DFT results

We ran DFT-PBEsol on Mg<sub>4</sub>PdTl (I422, tetragonal) and found that its V/N is 21.0 Å^3/atom.